formula  symmetry  theory  elastic shear modulus [GPa]  Young's modulus E [GPa]
LaZrN2  R-3m  r²SCAN  118  292